Computed values

With transition-state theory on r2SCAN+rVV10 (no better than guessing on published processes), we obtain for the initial uptake of bis(cyclopentadienyl)ruthenium with no inhibitor on amorphous WO3 with 4.1 OH per nm² (a model of tungsten's native oxide) versus amorphous SiO2 with 4.1 OH per nm² (precursor at 10 Pa) (remark: this method missed its lab check on sticking probabilities; first steps on ideal surfaces, not a film's selectivity; one patch of a glass that a learned potential made; the slab has a lower form; this approach missed its lab check on selectivity; uptake on oxidised W is rough) a log10 of the uptake rate on oxidised W over that on SiO2 (150 °C) of 12.1, a log10 of the uptake rate on oxidised W over that on SiO2 (250 °C) of 9.0 and a log10 of the uptake rate on oxidised W over that on SiO2 (350 °C) of 6.9.